Simulation summary

With r2SCAN+rVV10, we obtain for antipolar orthorhombic (Pbca) HfO2 with Zr on 75% of the cation sites, with the dopants filling adjacent cation planes in turn, normal to the polar phase's a axis (variable-cell relaxation to zero stress, Zr24Hf8O64 supercell) a shortest edge of the pseudocubic cell of 5.022 Å, a middle edge of the pseudocubic cell of 5.074 Å and a longest edge of the pseudocubic cell of 5.250 Å.

With DFT (PBEsol), we obtain for HfO2 (polar orthorhombic Pca2₁) doped with Al on 6.25% of the cation sublattice and charge-balanced by vacancies on 1.56% of O sites (Hf30Al2O63 SQS supercell, one configuration, matched to the polar phase's (111) plane at +1% biaxial strain, own lowest-energy orientation) (remark: not checked against measurements) a shortest edge of the pseudocubic cell of 5.009 Å, a middle edge of the pseudocubic cell of 5.038 Å and a longest edge of the pseudocubic cell of 5.247 Å.